Computed values

Gd6Ga2CO (Fm-3m)
functional: MACE-MPA-0 (machine-learned potential)
θ$_{D}$ from elastic constants: 269.0 K

ordered Sn$_{0.2}$Ge$_{0.2}$Si$_{0.6}$ (R3m)
functional: DFT-PBEsol
θ$_{D}$ from elastic constants: 376.9 K

Sr2IrO3 (Immm)
functional: DFT-PBEsol
θ$_{D}$ from elastic constants: 399.0 K

Zn$_{5}$MgTe$_{2}$Se$_{4}$ (Cm)
functional: MACE-MPA-0+D3(BJ) (machine-learned potential)
θ$_{D}$ from elastic constants: 220.6 K

MoAl intermetallic (P4/nmm)
functional: DFT-r2SCAN
θ$_{D}$ from elastic constants: 537.5 K

niobium platinum nitride (Nb$_{3}$PtN) (Pmmm)
functional: DFT-PBEsol
θ$_{D}$ from elastic constants: 367.8 K

Zr3Pt4Sb4 (I-42m)
functional: DFT-PBEsol
θ$_{D}$ from elastic constants: 264.7 K

calcium cadmium oxide (CaCdO$_{2}$) (R$\bar{3}$m)
functional: DFT-PBEsol
θ$_{D}$ from elastic constants: 437.1 K

ordered Cd$_{0.2}$Zn$_{0.8}$Se$_{0.8}$Te$_{0.2}$ (Imm2)
functional: DFT-PBEsol
θ$_{D}$ from elastic constants: 238.2 K

ordered Ga$_{0.75}$Al$_{0.25}$P$_{0.5}$Sb$_{0.5}$ (Cmm2)
functional: PET-OMAD-S (machine-learned potential)
θ$_{D}$ from elastic constants: 308.4 K

BaPdCuGa intermetallic (R3m)
functional: DFT-PBEsol
θ$_{D}$ from elastic constants: 207.9 K

BaMgCu2 (R3m)
functional: DFT-HSE06
θ$_{D}$ from elastic constants: 180.8 K

Ta$_{2}$Mo$_{3}$ intermetallic (Fmmm)
functional: DFT-PBEsol
θ$_{D}$ from elastic constants: 357.6 K

ordered Cs$_{0.25}$Rb$_{0.25}$K$_{0.5}$Cl (P2/m)
functional: BEEF-vdW
θ$_{D}$ from elastic constants: 179.2 K

calcium lead telluride (CaPbTe$_{2}$) (P4/mmm)
functional: DFT (LDA)
θ$_{D}$ from elastic constants: 209.2 K

In4AlPAs4 (Imm2)
functional: PET-OMat-S (machine-learned potential)
θ$_{D}$ from elastic constants: 265.0 K

Sc2AsSe (P4/mmm)
functional: DFT-PBEsol
θ$_{D}$ from elastic constants: 412.6 K

strontium lead selenide (SrPbSe$_{2}$) (R$\bar{3}$m)
functional: DFT-PBEsol
θ$_{D}$ from elastic constants: 223.2 K

strontium copper lead telluride (Sr$_{2}$CuPbTe$_{4}$) (P2/m)
functional: DFT-PBEsol
θ$_{D}$ from elastic constants: 174.7 K

KNO$_{2}$ (C2)
functional: DFT-PBEsol
θ$_{D}$ from elastic constants: 205.9 K

GaAlPAs (R3m)
functional: DFT-PBEsol
θ$_{D}$ from elastic constants: 403.6 K

hcp Sr (P6$_{3}$/mmc)
functional: DFT-r2SCAN
θ$_{D}$ from elastic constants: 140.1 K
experimental value: Sr (fcc, Fm-3m): Debye temperature = 147 K

TiTaNb$_{2}$W$_{4}$ intermetallic (C2/m)
functional: DFT-PBEsol
θ$_{D}$ from elastic constants: 287.2 K

Ba$_{2}$Ag intermetallic (I4/mmm)
functional: BLYP
remark: doubtful: it relaxed to a cell whose proportions differ from the given one's by over 8%
θ$_{D}$ from elastic constants: 131.9 K

In2GaP3 (Cmc21)
functional: PET-MAD-S 1.6 (machine-learned potential)
θ$_{D}$ from elastic constants: 325.6 K

RbKSe (Pnma)
functional: MACE-MPA-0 (machine-learned potential)
θ$_{D}$ from elastic constants: 162.8 K

indium gallium aluminum phosphide (InGa$_{3}$Al$_{2}$P$_{6}$) (Cm)
functional: PET-OMAD-S (machine-learned potential)
θ$_{D}$ from elastic constants: 393.4 K

Re$_{5}$Ga intermetallic (Cmmm)
functional: DFT-PBEsol
θ$_{D}$ from elastic constants: 279.8 K

Sr2LaNi (P4mm)
functional: DFT-PBEsol
θ$_{D}$ from elastic constants: 154.7 K

ordered Cs$_{1.5}$Rb$_{0.5}$S (P$\bar{4}$m2)
functional: DFT (LDA)
θ$_{D}$ from elastic constants: 119.5 K

strontium calcium telluride (Sr$_{2}$CaTe$_{3}$) (P$\bar{3}$m1)
functional: DFT-PBEsol
θ$_{D}$ from elastic constants: 221.6 K

cadmium mercury zinc telluride (CdHgZn$_{4}$Te$_{6}$) (P3m1)
functional: DFT-PBEsol
θ$_{D}$ from elastic constants: 188.3 K